Relaxed structures from a DFT study of Ni(tmeda)Cl2 adsorbed on Al-terminated NiAl(100)

They can include metastable forms and reference structures, such as a clean host or a free molecule. Learned potentials proposed many of the starting structures, and made any amorphous part.

A slab (Al72C6Cl2H16N2Ni55), relaxed in rev-vdW-DF2 with the first 72 atoms held:
153
Lattice="12.2214 0 0 0 12.2214 0 0 0 27.5" pbc="T T F"
Al 2.037 0 6
Al 6.111 0 6
Al 10.184 0 6
Al 0 2.037 6
Al 4.074 2.037 6
Al 8.148 2.037 6
Al 2.037 4.074 6
Al 6.111 4.074 6
Al 10.184 4.074 6
Al 0 6.111 6
Al 4.074 6.111 6
Al 8.148 6.111 6
Al 2.037 8.148 6
Al 6.111 8.148 6
Al 10.184 8.148 6
Al 0 10.184 6
Al 4.074 10.184 6
Al 8.148 10.184 6
Ni 0 0 7.44
Ni 4.074 0 7.44
Ni 8.148 0 7.44
Ni 2.037 2.037 7.44
Ni 6.111 2.037 7.44
Ni 10.184 2.037 7.44
Ni 0 4.074 7.44
Ni 4.074 4.074 7.44
Ni 8.148 4.074 7.44
Ni 2.037 6.111 7.44
Ni 6.111 6.111 7.44
Ni 10.184 6.111 7.44
Ni 0 8.148 7.44
Ni 4.074 8.148 7.44
Ni 8.148 8.148 7.44
Ni 2.037 10.184 7.44
Ni 6.111 10.184 7.44
Ni 10.184 10.184 7.44
Al 2.037 0 8.881
Al 6.111 0 8.881
Al 10.184 0 8.881
Al 0 2.037 8.881
Al 4.074 2.037 8.881
Al 8.148 2.037 8.881
Al 2.037 4.074 8.881
Al 6.111 4.074 8.881
Al 10.184 4.074 8.881
Al 0 6.111 8.881
Al 4.074 6.111 8.881
Al 8.148 6.111 8.881
Al 2.037 8.148 8.881
Al 6.111 8.148 8.881
Al 10.184 8.148 8.881
Al 0 10.184 8.881
Al 4.074 10.184 8.881
Al 8.148 10.184 8.881
Ni 0 0 10.321
Ni 4.074 0 10.321
Ni 8.148 0 10.321
Ni 2.037 2.037 10.321
Ni 6.111 2.037 10.321
Ni 10.184 2.037 10.321
Ni 0 4.074 10.321
Ni 4.074 4.074 10.321
Ni 8.148 4.074 10.321
Ni 2.037 6.111 10.321
Ni 6.111 6.111 10.321
Ni 10.184 6.111 10.321
Ni 0 8.148 10.321
Ni 4.074 8.148 10.321
Ni 8.148 8.148 10.321
Ni 2.037 10.184 10.321
Ni 6.111 10.184 10.321
Ni 10.184 10.184 10.321
Al 8.138 2.037 11.749
Al 2.037 0.011 11.784
Al 0.017 2.027 11.779
Al 4.06 2.046 11.78
Al 2.045 4.07 11.804
Al 6.1 4.079 11.779
Al 10.192 4.096 11.769
Al 0.006 6.122 11.8
Al 4.076 6.099 11.784
Al 8.148 6.106 11.785
Al 2.033 8.141 11.807
Al 6.095 8.141 11.761
Al 10.187 8.143 11.777
Al 4.059 10.167 11.783
Al 8.16 10.196 11.768
Al 12.22 10.192 11.775
Al 6.12 12.217 11.754
Al 10.19 12.213 11.764
Ni 10.157 2.048 13.125
Ni 8.116 8.167 13.145
Ni 8.145 0.007 13.243
Ni 6.135 2.021 13.199
Ni 8.16 4.065 13.22
Ni 12.22 4.061 13.247
Ni 6.121 10.201 13.236
Ni 4.124 12.191 13.203
Ni 2.012 2.094 13.342
Ni 4.075 4.085 13.336
Ni 2.087 6.076 13.287
Ni 6.073 6.101 13.31
Ni 4.093 8.117 13.272
Ni 12.189 8.213 13.288
Ni 1.989 10.182 13.293
Ni 10.21 10.223 13.3
Ni 12.218 12.19 13.299
Ni 10.196 6.075 13.351
Al 2.093 0.015 14.57
Al 6.119 0.002 14.636
Al 10.157 0.072 14.606
Al 4.116 2.01 14.572
Al 8.159 2.041 14.633
Al 12.143 2.024 14.62
Al 6.152 4.027 14.612
Al 0.025 6.127 14.606
Al 8.119 6.128 14.632
Al 6.149 8.183 14.603
Al 10.1 8.16 14.58
Al 4.062 10.165 14.632
Al 8.158 10.177 14.629
Al 10.177 4.006 14.655
Al 4.072 6.111 14.712
Al 2.035 8.148 14.661
Al 12.208 10.198 14.737
Al 2.005 4.053 14.787
Ni 1.864 6.148 16.04
Cl 0.047 10.366 16.944
Cl 4.208 6.218 16.961
H 11.103 6.086 17.105
H 1.542 1.06 17.307
H 3.818 1.667 17.261
H 11.751 7.756 17.295
H 4.337 3.325 17.701
C 11.711 6.752 17.735
N 2.257 2.985 17.778
H 0.07 4.275 17.774
H 0.288 2.192 17.853
C 3.632 2.516 17.939
N 0.864 6.206 17.871
C 1.331 1.879 18.011
H 1.622 8.114 18.364
C 0.711 4.843 18.465
H 2.869 4.771 18.642
C 2.014 4.088 18.717
H 11.231 6.818 18.731
C 1.579 7.11 18.808
H 1.426 1.478 19.044
H 3.827 2.16 18.975
H 2.6 6.763 18.988
H 0.152 4.961 19.415
H 2.013 3.69 19.757
H 1.03 7.16 19.767

A slab (Al72C6Cl2H16N2Ni55), relaxed in rev-vdW-DF2 with the first 72 atoms held:
153
Lattice="12.2214 0 0 0 12.2214 0 0 0 27.5" pbc="T T F"
Al 2.037 0 6
Al 6.111 0 6
Al 10.184 0 6
Al 0 2.037 6
Al 4.074 2.037 6
Al 8.148 2.037 6
Al 2.037 4.074 6
Al 6.111 4.074 6
Al 10.184 4.074 6
Al 0 6.111 6
Al 4.074 6.111 6
Al 8.148 6.111 6
Al 2.037 8.148 6
Al 6.111 8.148 6
Al 10.184 8.148 6
Al 0 10.184 6
Al 4.074 10.184 6
Al 8.148 10.184 6
Ni 0 0 7.44
Ni 4.074 0 7.44
Ni 8.148 0 7.44
Ni 2.037 2.037 7.44
Ni 6.111 2.037 7.44
Ni 10.184 2.037 7.44
Ni 0 4.074 7.44
Ni 4.074 4.074 7.44
Ni 8.148 4.074 7.44
Ni 2.037 6.111 7.44
Ni 6.111 6.111 7.44
Ni 10.184 6.111 7.44
Ni 0 8.148 7.44
Ni 4.074 8.148 7.44
Ni 8.148 8.148 7.44
Ni 2.037 10.184 7.44
Ni 6.111 10.184 7.44
Ni 10.184 10.184 7.44
Al 2.037 0 8.881
Al 6.111 0 8.881
Al 10.184 0 8.881
Al 0 2.037 8.881
Al 4.074 2.037 8.881
Al 8.148 2.037 8.881
Al 2.037 4.074 8.881
Al 6.111 4.074 8.881
Al 10.184 4.074 8.881
Al 0 6.111 8.881
Al 4.074 6.111 8.881
Al 8.148 6.111 8.881
Al 2.037 8.148 8.881
Al 6.111 8.148 8.881
Al 10.184 8.148 8.881
Al 0 10.184 8.881
Al 4.074 10.184 8.881
Al 8.148 10.184 8.881
Ni 0 0 10.321
Ni 4.074 0 10.321
Ni 8.148 0 10.321
Ni 2.037 2.037 10.321
Ni 6.111 2.037 10.321
Ni 10.184 2.037 10.321
Ni 0 4.074 10.321
Ni 4.074 4.074 10.321
Ni 8.148 4.074 10.321
Ni 2.037 6.111 10.321
Ni 6.111 6.111 10.321
Ni 10.184 6.111 10.321
Ni 0 8.148 10.321
Ni 4.074 8.148 10.321
Ni 8.148 8.148 10.321
Ni 2.037 10.184 10.321
Ni 6.111 10.184 10.321
Ni 10.184 10.184 10.321
Al 2.031 0.013 11.791
Al 6.112 0.003 11.787
Al 0.01 2.03 11.792
Al 4.068 2.034 11.785
Al 8.161 2.023 11.783
Al 2.033 4.069 11.785
Al 6.111 4.076 11.759
Al 10.191 4.062 11.766
Al 0.003 6.111 11.788
Al 4.074 6.113 11.76
Al 8.14 6.105 11.754
Al 6.103 8.144 11.754
Al 10.197 8.141 11.763
Al 2.022 8.161 11.784
Al 0 10.19 11.804
Al 4.071 10.193 11.767
Al 8.146 10.197 11.769
Al 10.192 12.217 11.807
Ni 6.14 2.049 13.239
Ni 4.1 4.102 13.199
Ni 8.127 4.093 13.2
Ni 2.046 6.144 13.24
Ni 10.163 6.103 13.207
Ni 4.091 8.128 13.204
Ni 8.119 8.126 13.173
Ni 10.163 10.149 13.216
Ni 6.122 10.168 13.222
Ni 4.042 0.002 13.299
Ni 10.213 2.026 13.274
Ni -0.001 4.037 13.297
Ni 6.114 6.119 13.268
Ni 2.043 10.219 13.262
Ni 8.146 12.215 13.338
Ni 0.029 0.031 13.357
Ni 2.029 2.034 13.354
Ni 12.211 8.142 13.356
Al 4.107 2.088 14.61
Al 8.171 2.071 14.634
Al 2.086 4.111 14.609
Al 6.117 4.076 14.629
Al 10.136 4.09 14.586
Al 4.073 6.119 14.63
Al 8.147 6.116 14.628
Al 12.212 6.074 14.63
Al 10.117 8.118 14.596
Al 2.072 8.177 14.636
Al 6.118 8.151 14.63
Al 4.098 10.14 14.585
Al 8.139 10.13 14.63
Al 6.081 12.218 14.629
Al 12.205 2.05 14.709
Al 12.196 10.182 14.658
Al 2.055 12.209 14.708
Al 10.178 12.169 14.676
Ni 12.05 12.036 16.164
Cl 11.992 2.259 16.922
Cl 2.224 11.969 16.925
H 10.143 9.767 17.007
H 11.756 9.263 17.605
H 9.25 11.852 17.562
C 10.861 9.859 17.834
N 11.235 11.281 18.016
H 10.197 0.877 18.414
C 9.996 12.024 18.351
H 10.392 9.462 18.755
H 0.873 0.988 18.861
H 0.842 10.721 18.902
C 12.171 11.297 19.184
H 9.585 11.664 19.314
C 0.398 0.444 19.684
H 2.681 1.731 19.932
H 11.752 1.056 20.025
H 11.665 10.747 20.003
N 1.385 0.296 20.752
C 2.184 1.507 20.886
H 1.574 2.392 21.179
H 2.955 1.356 21.654
H 0.235 11.207 21.945
C 0.781 12.156 22.025
H 0.072 0.713 22.392
H 1.567 12.026 22.782

A slab (Al72C6Cl2H16N2Ni55), relaxed in rev-vdW-DF2 with the first 72 atoms held:
153
Lattice="12.2214 0 0 0 12.2214 0 0 0 27.5" pbc="T T F"
Al 2.037 0 6
Al 6.111 0 6
Al 10.184 0 6
Al 0 2.037 6
Al 4.074 2.037 6
Al 8.148 2.037 6
Al 2.037 4.074 6
Al 6.111 4.074 6
Al 10.184 4.074 6
Al 0 6.111 6
Al 4.074 6.111 6
Al 8.148 6.111 6
Al 2.037 8.148 6
Al 6.111 8.148 6
Al 10.184 8.148 6
Al 0 10.184 6
Al 4.074 10.184 6
Al 8.148 10.184 6
Ni 0 0 7.44
Ni 4.074 0 7.44
Ni 8.148 0 7.44
Ni 2.037 2.037 7.44
Ni 6.111 2.037 7.44
Ni 10.184 2.037 7.44
Ni 0 4.074 7.44
Ni 4.074 4.074 7.44
Ni 8.148 4.074 7.44
Ni 2.037 6.111 7.44
Ni 6.111 6.111 7.44
Ni 10.184 6.111 7.44
Ni 0 8.148 7.44
Ni 4.074 8.148 7.44
Ni 8.148 8.148 7.44
Ni 2.037 10.184 7.44
Ni 6.111 10.184 7.44
Ni 10.184 10.184 7.44
Al 2.037 0 8.881
Al 6.111 0 8.881
Al 10.184 0 8.881
Al 0 2.037 8.881
Al 4.074 2.037 8.881
Al 8.148 2.037 8.881
Al 2.037 4.074 8.881
Al 6.111 4.074 8.881
Al 10.184 4.074 8.881
Al 0 6.111 8.881
Al 4.074 6.111 8.881
Al 8.148 6.111 8.881
Al 2.037 8.148 8.881
Al 6.111 8.148 8.881
Al 10.184 8.148 8.881
Al 0 10.184 8.881
Al 4.074 10.184 8.881
Al 8.148 10.184 8.881
Ni 0 0 10.321
Ni 4.074 0 10.321
Ni 8.148 0 10.321
Ni 2.037 2.037 10.321
Ni 6.111 2.037 10.321
Ni 10.184 2.037 10.321
Ni 0 4.074 10.321
Ni 4.074 4.074 10.321
Ni 8.148 4.074 10.321
Ni 2.037 6.111 10.321
Ni 6.111 6.111 10.321
Ni 10.184 6.111 10.321
Ni 0 8.148 10.321
Ni 4.074 8.148 10.321
Ni 8.148 8.148 10.321
Ni 2.037 10.184 10.321
Ni 6.111 10.184 10.321
Ni 10.184 10.184 10.321
Al 8.138 6.111 11.749
Al 4.059 2.02 11.783
Al 8.16 2.049 11.768
Al 12.22 2.044 11.775
Al 2.037 4.085 11.784
Al 6.12 4.07 11.754
Al 10.19 4.065 11.764
Al 0.017 6.101 11.779
Al 4.06 6.12 11.78
Al 2.045 8.144 11.804
Al 6.099 8.153 11.78
Al 10.192 8.17 11.769
Al 0.006 10.195 11.8
Al 4.076 10.173 11.784
Al 8.147 10.18 11.785
Al 2.033 12.215 11.807
Al 6.094 12.215 11.761
Al 10.186 12.217 11.777
Ni 8.115 0.019 13.146
Ni 10.157 6.122 13.124
Ni 6.121 2.053 13.235
Ni 4.125 4.043 13.203
Ni 8.145 4.081 13.242
Ni 6.135 6.094 13.199
Ni 8.16 8.138 13.219
Ni 12.22 8.134 13.248
Ni 12.188 0.065 13.287
Ni 1.989 2.034 13.292
Ni 10.209 2.076 13.3
Ni 12.218 4.042 13.298
Ni 2.012 6.168 13.342
Ni 4.075 8.159 13.337
Ni 2.087 10.149 13.287
Ni 6.072 10.175 13.311
Ni 4.093 12.191 13.272
Ni 10.195 10.149 13.35
Al 6.148 0.036 14.603
Al 10.099 0.012 14.579
Al 4.062 2.018 14.632
Al 8.158 2.029 14.629
Al 2.093 4.088 14.569
Al 6.119 4.075 14.636
Al 10.156 4.146 14.605
Al 4.116 6.084 14.57
Al 8.159 6.115 14.633
Al 12.142 6.097 14.618
Al 6.152 8.1 14.613
Al 0.024 10.201 14.605
Al 8.119 10.202 14.632
Al 2.034 0.001 14.662
Al 12.208 2.05 14.737
Al 10.177 8.08 14.655
Al 4.071 10.186 14.713
Al 2.004 8.127 14.788
Ni 1.863 10.222 16.038
Cl 0.045 2.218 16.944
Cl 4.206 10.29 16.962
H 11.1 10.165 17.099
H 3.789 5.715 17.248
H 1.51 5.12 17.304
H 11.753 11.832 17.298
H 4.319 7.371 17.686
C 11.709 10.826 17.733
H 0.264 6.262 17.849
N 2.237 7.043 17.767
H 0.062 8.346 17.755
C 3.609 6.567 17.926
N 0.86 10.274 17.868
C 1.305 5.943 18.005
H 1.624 12.176 18.373
C 0.701 8.909 18.453
H 2.86 8.831 18.62
C 2.003 8.15 18.703
H 11.228 10.889 18.729
C 1.576 11.17 18.812
H 1.401 5.545 19.04
H 3.805 6.211 18.962
H 2.595 10.818 18.993
H 0.139 9.021 19.401
H 2.006 7.757 19.744
H 1.025 11.217 19.77

A slab (Al72C6Cl2H16N2Ni55), relaxed in rev-vdW-DF2 with the first 72 atoms held:
153
Lattice="12.2214 0 0 0 12.2214 0 0 0 27.5" pbc="T T F"
Al 2.037 0 6
Al 6.111 0 6
Al 10.184 0 6
Al 0 2.037 6
Al 4.074 2.037 6
Al 8.148 2.037 6
Al 2.037 4.074 6
Al 6.111 4.074 6
Al 10.184 4.074 6
Al 0 6.111 6
Al 4.074 6.111 6
Al 8.148 6.111 6
Al 2.037 8.148 6
Al 6.111 8.148 6
Al 10.184 8.148 6
Al 0 10.184 6
Al 4.074 10.184 6
Al 8.148 10.184 6
Ni 0 0 7.44
Ni 4.074 0 7.44
Ni 8.148 0 7.44
Ni 2.037 2.037 7.44
Ni 6.111 2.037 7.44
Ni 10.184 2.037 7.44
Ni 0 4.074 7.44
Ni 4.074 4.074 7.44
Ni 8.148 4.074 7.44
Ni 2.037 6.111 7.44
Ni 6.111 6.111 7.44
Ni 10.184 6.111 7.44
Ni 0 8.148 7.44
Ni 4.074 8.148 7.44
Ni 8.148 8.148 7.44
Ni 2.037 10.184 7.44
Ni 6.111 10.184 7.44
Ni 10.184 10.184 7.44
Al 2.037 0 8.881
Al 6.111 0 8.881
Al 10.184 0 8.881
Al 0 2.037 8.881
Al 4.074 2.037 8.881
Al 8.148 2.037 8.881
Al 2.037 4.074 8.881
Al 6.111 4.074 8.881
Al 10.184 4.074 8.881
Al 0 6.111 8.881
Al 4.074 6.111 8.881
Al 8.148 6.111 8.881
Al 2.037 8.148 8.881
Al 6.111 8.148 8.881
Al 10.184 8.148 8.881
Al 0 10.184 8.881
Al 4.074 10.184 8.881
Al 8.148 10.184 8.881
Ni 0 0 10.321
Ni 4.074 0 10.321
Ni 8.148 0 10.321
Ni 2.037 2.037 10.321
Ni 6.111 2.037 10.321
Ni 10.184 2.037 10.321
Ni 0 4.074 10.321
Ni 4.074 4.074 10.321
Ni 8.148 4.074 10.321
Ni 2.037 6.111 10.321
Ni 6.111 6.111 10.321
Ni 10.184 6.111 10.321
Ni 0 8.148 10.321
Ni 4.074 8.148 10.321
Ni 8.148 8.148 10.321
Ni 2.037 10.184 10.321
Ni 6.111 10.184 10.321
Ni 10.184 10.184 10.321
Al 2.027 0.013 11.803
Al 6.109 0.015 11.799
Al 0.028 2.034 11.8
Al 4.074 2.025 11.801
Al 8.141 2.031 11.78
Al 2.027 4.053 11.784
Al 6.118 4.058 11.771
Al 10.187 4.081 11.79
Al 4.07 6.118 11.752
Al 8.155 6.111 11.769
Al 12.214 6.098 11.761
Al 6.104 8.139 11.754
Al 2.049 8.162 11.77
Al 10.175 8.15 11.783
Al 4.059 10.187 11.765
Al 8.159 10.196 11.775
Al 12.219 10.203 11.78
Al 10.192 12.204 11.782
Ni 10.198 2.004 13.137
Ni 0.006 8.123 13.141
Ni 6.103 10.149 13.138
Ni 4.076 4.104 13.169
Ni 8.155 4.094 13.225
Ni 2.06 6.126 13.231
Ni 6.095 6.125 13.194
Ni 8.133 8.131 13.227
Ni 8.182 0.019 13.344
Ni 12.207 4.092 13.251
Ni 10.162 6.098 13.336
Ni 4.078 8.109 13.278
Ni 2.056 10.22 13.289
Ni 10.156 10.23 13.318
Ni 4.02 12.212 13.315
Ni -0.001 0.016 13.372
Ni 2.01 1.989 13.418
Ni 6.191 2.033 13.354
Al 4.119 2.087 14.604
Al 2.055 4.089 14.608
Al 6.1 4.116 14.603
Al 0.025 6.146 14.589
Al 4.081 6.078 14.645
Al 8.099 6.114 14.635
Al 6.118 8.145 14.637
Al 2.01 8.159 14.622
Al 10.193 8.167 14.621
Al 0 10.107 14.573
Al 4.127 10.147 14.591
Al 8.077 10.159 14.614
Al 6.098 12.158 14.618
Al 10.199 0.031 14.723
Al 8.266 2.097 14.656
Al 12.106 2.115 14.694
Al 10.168 4.067 14.709
Al 2.016 12.192 14.772
Ni 10.107 2.32 16.348
Cl 2.305 11.912 16.943
H 0.612 4.233 17.027
Cl 10.321 12.056 16.964
H 6.799 1.575 17.097
H 7.168 3.836 17.136
H 0.882 1.916 17.52
H 11.369 5.117 17.53
C 12.093 4.347 17.832
H 8.619 4.58 17.815
H 7.91 0.423 17.895
C 7.466 1.423 17.958
N 8.532 2.449 17.951
C 7.887 3.776 17.966
N 11.409 3.063 18.061
C 0.217 2.051 18.381
H 11.977 1.083 18.601
H 0.401 4.679 18.747
H 6.861 1.504 18.882
H 7.341 3.937 18.917
H 9.707 1.221 19.176
C 9.346 2.259 19.174
H 0.821 2.381 19.249
C 10.498 3.232 19.22
H 10.12 4.264 19.212
H 8.708 2.397 20.071
H 11.061 3.108 20.165

A slab (Al72C6Cl2H16N2Ni55), relaxed in rev-vdW-DF2 with the first 72 atoms held:
153
Lattice="12.2214 0 0 0 12.2214 0 0 0 27.5" pbc="T T F"
Al 2.037 0 6
Al 6.111 0 6
Al 10.184 0 6
Al 0 2.037 6
Al 4.074 2.037 6
Al 8.148 2.037 6
Al 2.037 4.074 6
Al 6.111 4.074 6
Al 10.184 4.074 6
Al 0 6.111 6
Al 4.074 6.111 6
Al 8.148 6.111 6
Al 2.037 8.148 6
Al 6.111 8.148 6
Al 10.184 8.148 6
Al 0 10.184 6
Al 4.074 10.184 6
Al 8.148 10.184 6
Ni 0 0 7.44
Ni 4.074 0 7.44
Ni 8.148 0 7.44
Ni 2.037 2.037 7.44
Ni 6.111 2.037 7.44
Ni 10.184 2.037 7.44
Ni 0 4.074 7.44
Ni 4.074 4.074 7.44
Ni 8.148 4.074 7.44
Ni 2.037 6.111 7.44
Ni 6.111 6.111 7.44
Ni 10.184 6.111 7.44
Ni 0 8.148 7.44
Ni 4.074 8.148 7.44
Ni 8.148 8.148 7.44
Ni 2.037 10.184 7.44
Ni 6.111 10.184 7.44
Ni 10.184 10.184 7.44
Al 2.037 0 8.881
Al 6.111 0 8.881
Al 10.184 0 8.881
Al 0 2.037 8.881
Al 4.074 2.037 8.881
Al 8.148 2.037 8.881
Al 2.037 4.074 8.881
Al 6.111 4.074 8.881
Al 10.184 4.074 8.881
Al 0 6.111 8.881
Al 4.074 6.111 8.881
Al 8.148 6.111 8.881
Al 2.037 8.148 8.881
Al 6.111 8.148 8.881
Al 10.184 8.148 8.881
Al 0 10.184 8.881
Al 4.074 10.184 8.881
Al 8.148 10.184 8.881
Ni 0 0 10.321
Ni 4.074 0 10.321
Ni 8.148 0 10.321
Ni 2.037 2.037 10.321
Ni 6.111 2.037 10.321
Ni 10.184 2.037 10.321
Ni 0 4.074 10.321
Ni 4.074 4.074 10.321
Ni 8.148 4.074 10.321
Ni 2.037 6.111 10.321
Ni 6.111 6.111 10.321
Ni 10.184 6.111 10.321
Ni 0 8.148 10.321
Ni 4.074 8.148 10.321
Ni 8.148 8.148 10.321
Ni 2.037 10.184 10.321
Ni 6.111 10.184 10.321
Ni 10.184 10.184 10.321
Al 10.185 0 11.759
Al 0 2.035 11.759
Al 4.072 2.038 11.79
Al 8.153 2.032 11.753
Al 2.051 4.087 11.782
Al 6.097 4.068 11.767
Al 10.188 4.069 11.752
Al 0.006 6.12 11.772
Al 4.072 6.119 11.803
Al 8.155 6.123 11.767
Al 10.187 8.148 11.79
Al 2.042 8.159 11.796
Al 6.103 8.15 11.803
Al 0.008 10.179 11.786
Al 4.063 10.18 11.794
Al 8.134 10.17 11.784
Al 2.042 12.214 11.786
Al 6.102 12.215 11.77
Ni 8.168 0.021 13.198
Ni 12.197 0.025 13.203
Ni 6.135 2.043 13.219
Ni 2.028 2.061 13.24
Ni 8.172 4.051 13.172
Ni 12.194 4.052 13.186
Ni 6.144 6.084 13.192
Ni 10.175 6.088 13.226
Ni 10.158 10.192 13.234
Ni 10.18 2.042 13.265
Ni 2.037 6.144 13.281
Ni 0.037 8.146 13.31
Ni 8.155 8.134 13.343
Ni 6.08 10.187 13.278
Ni 4.073 12.187 13.303
Ni 4.082 4.071 13.359
Ni 4.037 8.19 13.361
Ni 2.045 10.178 13.36
Al 1.987 0.035 14.614
Al 6.161 0.025 14.591
Al 10.176 -0.001 14.627
Al 4.084 2.004 14.632
Al 8.149 2.045 14.63
Al 12.219 2.047 14.632
Al 1.988 4.094 14.616
Al 6.175 4.067 14.621
Al 10.178 4.071 14.633
Al 8.152 6.048 14.634
Al 4.127 6.115 14.642
Al 12.198 6.056 14.594
Al 6.119 8.103 14.649
Al 10.215 8.141 14.632
Al 8.128 10.22 14.63
Al 12.186 10.234 14.612
Al 2.019 8.133 14.727
Al 4.091 10.206 14.722
Ni 4.266 7.967 16.143
Cl 4.278 10.388 16.947
Cl 1.859 7.934 16.951
H 5.981 5.536 17.227
H 3.326 5.511 17.296
H 7.129 7.525 17.32
H 4.276 4.02 17.452
C 4.03 4.985 17.964
N 5.122 7.29 17.981
H 6.387 8.994 18.028
C 5.309 5.81 18.058
C 6.467 7.903 18.113
H 1.895 3.393 18.394
H 1.438 5.127 18.44
C 1.967 4.333 18.989
H 5.848 5.58 18.999
H 3.328 7.267 19.124
H 6.908 7.644 19.094
C 4.31 7.745 19.138
H 4.197 8.834 19.094
N 3.349 4.734 19.231
H 4.08 2.742 19.507
H 1.456 4.17 19.948
C 4.041 3.728 20.025
H 4.82 7.463 20.078
H 5.072 4.041 20.239
H 3.522 3.595 20.985

A slab (Al72C6Cl2H16N2Ni55), relaxed in rev-vdW-DF2 with the first 72 atoms held:
153
Lattice="12.2214 0 0 0 12.2214 0 0 0 27.5" pbc="T T F"
Al 2.037 0 6
Al 6.111 0 6
Al 10.184 0 6
Al 0 2.037 6
Al 4.074 2.037 6
Al 8.148 2.037 6
Al 2.037 4.074 6
Al 6.111 4.074 6
Al 10.184 4.074 6
Al 0 6.111 6
Al 4.074 6.111 6
Al 8.148 6.111 6
Al 2.037 8.148 6
Al 6.111 8.148 6
Al 10.184 8.148 6
Al 0 10.184 6
Al 4.074 10.184 6
Al 8.148 10.184 6
Ni 0 0 7.44
Ni 4.074 0 7.44
Ni 8.148 0 7.44
Ni 2.037 2.037 7.44
Ni 6.111 2.037 7.44
Ni 10.184 2.037 7.44
Ni 0 4.074 7.44
Ni 4.074 4.074 7.44
Ni 8.148 4.074 7.44
Ni 2.037 6.111 7.44
Ni 6.111 6.111 7.44
Ni 10.184 6.111 7.44
Ni 0 8.148 7.44
Ni 4.074 8.148 7.44
Ni 8.148 8.148 7.44
Ni 2.037 10.184 7.44
Ni 6.111 10.184 7.44
Ni 10.184 10.184 7.44
Al 2.037 0 8.881
Al 6.111 0 8.881
Al 10.184 0 8.881
Al 0 2.037 8.881
Al 4.074 2.037 8.881
Al 8.148 2.037 8.881
Al 2.037 4.074 8.881
Al 6.111 4.074 8.881
Al 10.184 4.074 8.881
Al 0 6.111 8.881
Al 4.074 6.111 8.881
Al 8.148 6.111 8.881
Al 2.037 8.148 8.881
Al 6.111 8.148 8.881
Al 10.184 8.148 8.881
Al 0 10.184 8.881
Al 4.074 10.184 8.881
Al 8.148 10.184 8.881
Ni 0 0 10.321
Ni 4.074 0 10.321
Ni 8.148 0 10.321
Ni 2.037 2.037 10.321
Ni 6.111 2.037 10.321
Ni 10.184 2.037 10.321
Ni 0 4.074 10.321
Ni 4.074 4.074 10.321
Ni 8.148 4.074 10.321
Ni 2.037 6.111 10.321
Ni 6.111 6.111 10.321
Ni 10.184 6.111 10.321
Ni 0 8.148 10.321
Ni 4.074 8.148 10.321
Ni 8.148 8.148 10.321
Ni 2.037 10.184 10.321
Ni 6.111 10.184 10.321
Ni 10.184 10.184 10.321
Al 0.003 6.126 11.75
Al 10.185 8.128 11.744
Al 6.111 0.017 11.816
Al 10.177 0.004 11.784
Al 4.098 2.028 11.805
Al 8.162 2.035 11.797
Al 12.207 2.024 11.769
Al 2.064 4.067 11.763
Al 6.121 4.072 11.786
Al 10.168 4.057 11.775
Al 4.066 6.118 11.782
Al 8.157 6.087 11.766
Al 2.037 8.156 11.786
Al 6.094 8.165 11.755
Al 0.007 10.184 11.781
Al 4.059 10.185 11.789
Al 8.12 10.217 11.782
Al 2.046 12.211 11.779
Ni 0.013 4.102 13.083
Ni 6.13 6.141 13.146
Ni 10.178 6.105 13.235
Ni 8.154 8.137 13.176
Ni 12.192 8.115 13.226
Ni 10.137 10.111 13.165
Ni 0.068 0.015 13.271
Ni 2.038 2.017 13.254
Ni 6.206 2.097 13.3
Ni 4.062 4.08 13.3
Ni 2.031 6.104 13.252
Ni 4.057 8.179 13.318
Ni 2.039 10.188 13.344
Ni 6.067 10.18 13.263
Ni 4.016 12.169 13.336
Ni 8.152 0.071 13.422
Ni 10.134 2.026 13.359
Ni 8.199 4.056 13.353
Al 10.263 12.117 14.536
Al 6.072 0.022 14.621
Al 0.004 2.124 14.576
Al 4.106 2.052 14.605
Al 1.98 4.065 14.617
Al 10.297 4.11 14.621
Al 6.115 4.171 14.618
Al 4.098 6.134 14.635
Al 8.136 6.134 14.63
Al 12.217 6.075 14.636
Al 1.981 8.124 14.624
Al 6.151 8.12 14.583
Al 10.158 8.136 14.63
Al 12.17 10.135 14.596
Al 8.121 10.159 14.623
Al 2.008 0.018 14.71
Al 4.081 10.167 14.729
Al 8.163 2.077 14.822
Ni 4.184 0.23 16.104
H 5.855 2.751 16.876
Cl 1.694 12.203 16.94
H 10.432 1.585 16.97
Cl 4.415 10.143 16.969
H 9.415 0.103 17.075
H 6.959 0.331 17.081
N 8.336 1.937 17.058
H 3.603 3.121 17.302
H 9.467 3.707 17.306
H 7.71 3.964 17.347
C 9.536 1.141 17.425
C 7.166 1.236 17.681
C 8.514 3.286 17.661
C 5.931 2.113 17.776
N 4.655 1.368 17.883
C 3.612 2.398 18.131
H 2.629 1.924 18.197
H 9.654 1.13 18.524
H 7.476 0.9 18.688
H 6.017 2.787 18.652
H 8.541 3.207 18.762
H 5.434 11.894 18.908
C 4.685 0.46 19.052
H 3.834 2.937 19.072
H 3.703 12.204 19.154
H 4.915 1.03 19.974
